Simulation summary

Task: estimate the DFT (PBEsol) result for interstitial Al in CuAl in C2/m (cell with β = 125°) (remark: not checked against measurements; its lowest form is Al on Cu's site plus Cu interstitial).
Answer: effective defect formation energy in the stoichiometric compound at 300 °C 0.96 eV and binding energy Eb for Al on Cu's site and Cu interstitial (> 0 is attractive) 0.10 eV

Task: estimate the RPBE result for Cu vacancy in Cu3Al in Pmmn (with the a axis shorter than b) (remark: the same calculation in r2SCAN missed its lab check on diffusion in compounds).
Answer: effective defect formation energy in the stoichiometric compound at 300 °C 0.88 eV

Task: estimate the RPBE result for the Al vacancy on Al-terminated fluorite AuAl2(111) (non-reconstructed surface, lowest-γ termination) (remark: not checked against measurements; this ideal face wouldn't be stable in equilibrium).
Answer: ΔEf^eff vs. stoichiometric bulk at 300 °C 0.14 eV

Task: estimate the RPBE result for the Ti vacancy on Al/Ti-terminated D022 Al3Ti(112) (ideal cut) (remark: not checked against measurements; uses lower magnetic states in which it wasn't relaxed; this ideal face wouldn't be stable in equilibrium).
Answer: ΔEf^eff vs. stoichiometric bulk at 300 °C 0.03 eV

Q: What does DFT (PBEsol) give for the Ru-site vacancy at the Al-terminated surface of the Os2Al3-type Ru2Al3(001) slab (non-reconstructed surface, lowest-γ termination) (remark: not checked against measurements; uses lower magnetic states in which it wasn't relaxed)?
A: The ΔEf^eff vs. stoichiometric bulk at 300 °C is 1.54 eV.

Q: What does r2SCAN meta-GGA give for the Al vacancy on Al/Lu-terminated C15 Al2Lu(110) (non-reconstructed surface, lowest-γ termination) (remark: not checked against measurements; its lowest form is Al vacancy plus Al on Lu's site plus Lu on Al's site; uses lower magnetic states in which it wasn't relaxed; a lower electronic state may exist; this ideal face wouldn't be stable in equilibrium)?
A: The ΔEf^eff vs. stoichiometric bulk at 300 °C is 0.78 eV.

Q: What does RPBE give for the Rh vacancy on Rh/Si-terminated MnP-type RhSi(101) (top atoms shifted to the lowest form found in the cut's own cell) (remark: not checked against measurements)?
A: The ΔEf^eff vs. stoichiometric bulk at 300 °C is 1.03 eV.

Q: What does RPBE give for the Al vacancy on Al/Y-terminated D019 Al3Y(10-10) (ideal cut, lowest-energy termination) (remark: not checked against measurements)?
A: The ΔEf^eff vs. stoichiometric bulk at 300 °C is 1.07 eV.

Task: estimate the DFT (PBEsol) result for Si_ad on Si-terminated C40-TaSi2(10-10) (most stable rearrangement of the surface atoms found with 1×1 periodicity) (remark: not checked against measurements; its lowest form is Si vacancy plus 2 × Si adatom; this form of the face wouldn't be stable in equilibrium).
Answer: ΔEf^eff vs. stoichiometric bulk at 300 °C -0.13 eV

Task: estimate the RPBE result for the Cu vacancy on Al/Cu-terminated θ-CuAl2(101) (most stable rearrangement of the surface atoms found with 1×1 periodicity) (remark: not checked against measurements; this form of the face wouldn't be stable in equilibrium).
Answer: ΔEf^eff vs. stoichiometric bulk at 300 °C 0.23 eV

Task: estimate the DFT (PBEsol) result for Si_Pt-V_Pt pair in Pt2Si in I4/mmm (remark: the same calculation in r2SCAN missed its lab check on diffusion in compounds).
Answer: effective defect formation energy in the stoichiometric compound at 300 °C 3.64 eV

Q: What does DFT (PBEsol) give for V_Ru-V_Al divacancy in RuAl in Pm-3m (remark: the same calculation in r2SCAN missed its lab check on diffusion in compounds; its lowest form is 2 × Ru vacancy plus Ru on Al's site; uses lower magnetic states in which it wasn't relaxed)?
A: The effective defect formation energy in the stoichiometric compound at 300 °C is 3.82 eV.

Q: What does r2SCAN meta-GGA give for Zr vacancy in Zr4Al3 in P6/mmm (remark: this method missed its lab check on diffusion in compounds; uses lower magnetic states in which it wasn't relaxed)?
A: The effective defect formation energy in the stoichiometric compound at 300 °C is 2.32 eV.

Task: estimate the DFT (PBEsol) result for the Al adatom on Al/Cu-terminated D513 Cu2Al3(10-10) (non-reconstructed surface, lowest-γ termination) (remark: not checked against measurements; this ideal face wouldn't be stable in equilibrium).
Answer: ΔEf^eff vs. stoichiometric bulk at 300 °C -0.15 eV

Task: estimate the RPBE result for a single Si vacancy at the Si-terminated (130) surface of C49 ZrSi2 (non-reconstructed surface, lowest-γ termination) (remark: not checked against measurements; this ideal face wouldn't be stable in equilibrium).
Answer: ΔEf^eff vs. stoichiometric bulk at 300 °C -0.13 eV

Q: What does DFT (PBEsol) give for the Al vacancy on Al/Pt-terminated fluorite PtAl2(110) (ideal, unreconstructed surface) (remark: not checked against measurements; this ideal face wouldn't be stable in equilibrium)?
A: The ΔEf^eff vs. stoichiometric bulk at 300 °C is 1.16 eV.

Q: What does RPBE give for the Si monovacancy on the Si termination of ThSi2-type LaSi2(001) (non-reconstructed surface, lowest-γ termination) (remark: not checked against measurements; its lowest form is 2 × Si vacancy plus Si adatom; uses lower magnetic states in which it wasn't relaxed; this ideal face wouldn't be stable in equilibrium)?
A: The ΔEf^eff vs. stoichiometric bulk at 300 °C is -0.37 eV.

Task: estimate the r2SCAN meta-GGA result for the aluminum adatom on the L1_2-type Al3Zr(111) face terminated by both aluminum and zirconium (ideal, unreconstructed surface) (remark: not checked against measurements; uses lower magnetic states in which it wasn't relaxed).
Answer: ΔEf^eff vs. stoichiometric bulk at 300 °C 0.86 eV

Q: What does RPBE give for the Mo vacancy on Mo/Si-terminated A15 Mo3Si(100) (non-reconstructed surface, lowest-γ termination) (remark: not checked against measurements)?
A: The ΔEf^eff vs. stoichiometric bulk at 300 °C is 0.77 eV.

Q: What does r2SCAN meta-GGA give for the Lu atom adsorbed on the Al/Lu-terminated (111) surface of L1_2 Al3Lu (ideal, unreconstructed surface) (remark: not checked against measurements; this ideal face wouldn't be stable in equilibrium)?
A: The ΔEf^eff vs. stoichiometric bulk at 300 °C is 1.40 eV.

Q: What does DFT (PBEsol) give for Al_Nb-V_Nb pair in Al3Nb in I4/mmm (D0_22 structure) (remark: the same calculation in r2SCAN missed its lab check on diffusion in compounds)?
A: The effective defect formation energy in the stoichiometric compound at 300 °C is 4.26 eV.

Q: What does r2SCAN meta-GGA give for the Al vacancy on Al-terminated Cmmm Al2Ti(001) (ideal cut, lowest-energy termination, with the a axis shorter than b) (remark: not checked against measurements; uses lower magnetic states in which it wasn't relaxed; this ideal face wouldn't be stable in equilibrium)?
A: The ΔEf^eff vs. stoichiometric bulk at 300 °C is 0.55 eV.

Task: estimate the r2SCAN meta-GGA result for v_Au in AuAl in P21/m (beta = 92°) (remark: this method missed its lab check on diffusion in compounds).
Answer: effective defect formation energy in the stoichiometric compound at 300 °C 0.75 eV

Q: What does RPBE give for the Al vacancy on Al/Y-terminated C15 Al2Y(110) (non-reconstructed surface, lowest-γ termination) (remark: not checked against measurements; its lowest form is Y vacancy plus Y on Al's site; uses lower magnetic states in which it wasn't relaxed; this ideal face wouldn't be stable in equilibrium)?
A: The ΔEf^eff vs. stoichiometric bulk at 300 °C is 0.47 eV.